Q: What does r²SCAN+D3(BJ) give for anti-CdCl2-type Cs2O (space group R-3m) (+3% biaxial strain in the (0001) plane) (remark: doubtful: it relaxed to a cell whose proportions differ from the given one's by over 8%; without LO-TO splitting)?
A: The maximum zone-center phonon frequency (no LO-TO splitting) is 255 cm^-1.

Task: estimate the PET-OMat-S (machine-learned potential) result for MgRuGa (space group Cmcm) (remark: without LO-TO splitting).
Answer: maximum zone-center phonon frequency (no LO-TO splitting) 342 cm^-1

Q: What does EAM (force field) give for TaW2Mo8 (space group C2/m) (remark: without LO-TO splitting)?
A: The maximum zone-center phonon frequency (no LO-TO splitting) is 261 cm^-1.

Task: estimate the PET-OMat-S (machine-learned potential) result for Ag5Au2SnSb (space group Imm2) (remark: without LO-TO splitting).
Answer: maximum zone-center phonon frequency (no LO-TO splitting) 127 cm^-1

Q: What does DFT-HSE06 give for YCo2Mg3 (space group P6/mmm) (remark: without LO-TO splitting)?
A: The maximum zone-center phonon frequency (no LO-TO splitting) is 408 cm^-1.

Q: What does PET-OMat-S (machine-learned potential) give for Y3Sc3B2N8 (space group R3m) (remark: without LO-TO splitting)?
A: The maximum zone-center phonon frequency (no LO-TO splitting) is 661 cm^-1.

Q: What does MACE-MPA-0 (machine-learned potential) give for Bi2RuFeO6 (space group P4/mmm) (remark: without LO-TO splitting)?
A: The maximum zone-center phonon frequency (no LO-TO splitting) is 636 cm^-1.

Q: What does DFT-PBEsol give for Sr4Sb2Se (space group I4/mmm) (remark: without LO-TO splitting)?
A: The maximum zone-center phonon frequency (no LO-TO splitting) is 271 cm^-1.

Task: estimate the DFT-PBEsol result for HgBiP (space group R3m) (remark: without LO-TO splitting).
Answer: maximum zone-center phonon frequency (no LO-TO splitting) 231 cm^-1

Q: What does HSE03 give for YTiZrIr2 (space group I-4m2) (remark: without LO-TO splitting)?
A: The maximum zone-center phonon frequency (no LO-TO splitting) is 277 cm^-1.

Task: estimate the DFT-PBEsol result for CdSnBe2Te4 (space group C2) (remark: without LO-TO splitting).
Answer: maximum zone-center phonon frequency (no LO-TO splitting) 480 cm^-1

Task: estimate the MACE-MPA-0 (machine-learned potential) result for Y2Sc3Ga2N7 (space group I4mm) (remark: without LO-TO splitting).
Answer: maximum zone-center phonon frequency (no LO-TO splitting) 673 cm^-1

Task: estimate the DFT-PBEsol result for Li2HgSnS2Se2 (space group Fmm2) (remark: without LO-TO splitting).
Answer: maximum zone-center phonon frequency (no LO-TO splitting) 395 cm^-1

Q: What does PET-OMAD-S+D3(BJ) (machine-learned potential) give for C6H16Al2Cl4N2 (space group P-1) (under 0.5 GPa pressure) (remark: without LO-TO splitting)?
A: The maximum zone-center phonon frequency (no LO-TO splitting) is 3051 cm^-1.

Task: estimate the DFT-PBEsol result for La2Lu2Ge2O (space group I4/mmm) (remark: without LO-TO splitting).
Answer: maximum zone-center phonon frequency (no LO-TO splitting) 433 cm^-1

Q: What does MACE-MPA-0 (machine-learned potential) give for Fe2Au6Li (space group C2/m) (remark: without LO-TO splitting)?
A: The maximum zone-center phonon frequency (no LO-TO splitting) is 417 cm^-1.

Task: estimate the DFT-HSE06 result for Mo2RhNi (space group P4/mmm) (remark: without LO-TO splitting).
Answer: maximum zone-center phonon frequency (no LO-TO splitting) 232 cm^-1

Task: estimate the BEEF-vdW result for HfPtSSe3 (space group Pm) (remark: without LO-TO splitting).
Answer: maximum zone-center phonon frequency (no LO-TO splitting) 355 cm^-1

Task: estimate the DFT-PBEsol result for SrLu2HfO6 (space group R-3) (remark: without LO-TO splitting).
Answer: maximum zone-center phonon frequency (no LO-TO splitting) 690 cm^-1

Task: estimate the PET-OMat-S (machine-learned potential) result for Mg3SnGe5P6 (space group Cm) (remark: without LO-TO splitting).
Answer: maximum zone-center phonon frequency (no LO-TO splitting) 316 cm^-1

Task: estimate the GFN1-xTB (tight binding) result for a sheet of WS2 (remark: without LO-TO splitting).
Answer: maximum zone-center phonon frequency (no LO-TO splitting) 450 cm^-1

Task: estimate the DFT-PBEsol result for Ag3In2 (space group P-3m1) (remark: without LO-TO splitting).
Answer: maximum zone-center phonon frequency (no LO-TO splitting) 170 cm^-1

Q: What does PET-MAD-S 1.6 (machine-learned potential) give for Ag6BiSbTe4Se4 (space group P1) (remark: without LO-TO splitting)?
A: The maximum zone-center phonon frequency (no LO-TO splitting) is 212 cm^-1.

Q: What does DFT-r2SCAN give for K2NbVS4 (space group P-6m2) (remark: without LO-TO splitting)?
A: The maximum zone-center phonon frequency (no LO-TO splitting) is 420 cm^-1.